Simulation summary

C34H16 (P21/c), -2.25% biaxial strain in the (001) plane, other dimensions held by rVV10 → effective mass of electrons 1.13 m0
RuPtCoAl3 (P4mm), -3% biaxial strain in the (001) plane by PBEsol → N(E) within ~0.2 eV of EF 0.426 states/eV per atom, spin polarization near the Fermi level 11.77 %, maximum site-projected spin moment 0.226 μB, E(ε) − E(0) 26.25 meV per atom, half-trace of the in-plane stress tensor (compression negative) -10.68 GPa
CaMgTi4O10 (Amm2) by DD-r2SCANH → calculated band gap Eg 6.12 eV
TaMn2In (P4/mmm), no spin by r2SCAN → N(E) within ~0.4 eV of EF 1.457 states/eV per atom, energy relative to the FM-initialized state 759.0 meV per Mn atom